P4S10 (phosphorus pentasulfide) (R3c, rhombohedral) by TASK => calculated Eg^dir − Eg (TASK) 0.00 eV